Simulation summary

We ran DFT (r2SCAN) on the Si-Si pair (Si_C–Si_C) in 4H-silicon carbide (space group P6₃mc, No. 186) (energetically preferred configuration in each charge state) (remark: its two charges lie on unlike sites or axes; not checked against measurements) and found that its (+/0) defect level above the top of the valence band is 0.88 eV, its rate of change with pressure of E_T − E_V for the (+1/0) level is 11 meV/GPa and its d[E_C − ε(+1/0)]/dP is -9 meV/GPa.
We ran hybrid DFT (HSE06) on interstitial H near the orthorhombic HfO₂(100)/amorphous SiO₂ interface (1.0 Å into the amorphous SiO2 from interface 2, bonded to 1 O at charge +1, bonded to 1 Hf + 1 Si at charge -1, Fermi level at the VBM of orthorhombic HfO2, against H2 molecules) (remark: one site in one model; the H stays a proton, with its electrons on the stack's own atoms; not checked against measurements) and found that its defect formation energy in charge state 0 is 1.07 eV.
When an O atom (bonded to 4 In; 2.79 Å from the defect) at an O vacancy holding one H (charge -1; as H on metal; the missing O was bonded to 3 In; nearest metals In at 1.8 Å, In at 2.1 Å, In at 2.7 Å, In at 3.5 Å and In at 3.6 Å) in non-crystalline In-Zn oxide of metal composition In:Zn = 2:1 is calculated with LAK on r²SCAN geometries (remark: such values missed their lab check; a learned potential made the glass; it may ionize in a larger cell; metals trap two of the electrons, and in HSE06 such forms are almost never as stable as charge +1), the C_Q (e²qQ/h) of ¹⁷O is -1.21 MHz.
We ran LAK on r²SCAN geometries on SiGe (F-43m) with 6.25% of the Si atoms replaced by Be (1.5×10²¹ cm⁻³) (ordered-alloy model without spin-orbit coupling, periodic arrangement of neutral dopant atoms, undoped bulk r2SCAN cell dimensions) (remark: the same calculation in HSE06 missed its lab check) and found that its hole optical mass is 0.411 m_0 and its intraband plasma frequency is 3.13 eV.
We ran DFT (LDA) on monoclinic (P21/c) HfO2 with V on 12.5% of the cation sites and N on 6.25% of the anion sites (stress-free, one quasi-random Hf28V4O60N4 cell) and found that its average low-frequency dielectric constant at constant strain is 19.8, its lowest principal static κ at fixed strain is 15.5, its ε_2^S (static, ε_1^S ≤ ε_2^S ≤ ε_3^S, principal values) is 21.3 and its largest eigenvalue of the static dielectric tensor at fixed strain is 22.5.
When gaseous SeO(OH)2 (name: dihydroxooxoselenium) is calculated with G0W0@ωB97X-D3(BJ)//ωB97X-D3(BJ) (remark: not checked against measurements), the ionisation energy of occupied level 10, counted from the highest, degenerate levels grouped is 22.6 eV, the ionisation energy of occupied level 11, counted from the highest, degenerate levels grouped is 30.3 eV, the ionisation energy of occupied level 12, counted from the highest, degenerate levels grouped is 32.1 eV and the ionisation energy of occupied level 13, counted from the highest, degenerate levels grouped is 33.6 eV.
We ran ωB97M-V//ωB97X-D3(BJ) on the gas-phase ligand exchange Mo(CH2CHCH2)Cp(CO)2 + AlI3 → MoCpI(CO)2 + Al(CH2CHCH2)I2 (remark: not checked against measurements) and found that its relative enthalpy ΔH of the singlet TS in step 1 of 2 at 298 K (separated reactants as zero) is 29.6 kJ/mol.
When the gas-phase reaction Al(CH₃CH(CH₃)O)(CH₃)₂ + Br → Al(CH₃C(CH₃)O)(CH₃)₂ + HBr, an abstraction is calculated with collision-limit rate theory on PBE0-D3(BJ)//ωB97X-D3(BJ) (remark: no saddle was found, and the real rate may be far lower; the pair may be trapped as a complex), the upper limit to log₁₀ k at 100 °C (high-pressure limit, k in cm³ molecule⁻¹ s⁻¹) is -9.7, the upper limit to log₁₀ k at 200 °C (high-pressure limit, k in cm³ molecule⁻¹ s⁻¹) is -9.5, the upper limit to log₁₀ k at 300 °C (high-pressure limit, k in cm³ molecule⁻¹ s⁻¹) is -9.5 and the upper limit to log₁₀ k at 400 °C (high-pressure limit, k in cm³ molecule⁻¹ s⁻¹) is -9.4.
We ran harmonic transition-state theory on r²SCAN+rVV10//rev-vdW-DF2 on the surface reaction AlH₃_ads → AlH₂_ads + H_ads on RuAl(110), Al/Ru termination (remark: the same calculation in rev-vdW-DF2 missed its lab check on barriers; the slab's lower magnetic state isn't used) and found that its base-10 logarithm of the forward reaction rate constant in s⁻¹ at 200 °C is 12.6, its base-10 logarithm of the forward reaction rate constant in s⁻¹ at 300 °C is 12.7, its base-10 logarithm of the forward reaction rate constant in s⁻¹ at 400 °C is 12.8 and its log10 of the reactive sticking coefficient at 300 °C is 0.0.
When MgCp2 adsorbed on bare monoclinic HfO2(-111) (coverage 0.76 per nm², intact) is calculated with rev-vdW-DF2//r²SCAN+rVV10 (remark: not checked against measurements; partly dissociated, with a bond stretched by over 18%), the adsorbate binding energy E_b (more negative = stronger binding) is -2.11 eV.
When the reactant complex of the gas-phase oxidative addition CuCp + HCl → CuHCpCl (multiplicity = 1) is calculated with PW6B95-D3(BJ)//ωB97X-D3(BJ) (remark: not checked against measurements), the enthalpy minus the summed enthalpies of the isolated reactants, all at 298 K is -63.5 kJ/mol.
When cubic SrTiO₃ (Pm-3m) with Ta at 12.5% of the Ti positions and a dopant density of 2.1 × 10²¹ /cm³ (periodic array of neutral dopants, at the undoped r2SCAN lattice, site symmetry m-3m) is calculated with DFT (r2SCAN) (remark: not checked against measurements; forms that distort the whole host were lower), the mean nearest-neighbour distance of tantalum is 1.959 Å, the off-centre displacement of tantalum is 0.00 Å and the average nearest-neighbor distance of the replaced atom in the undoped crystal is 1.953 Å.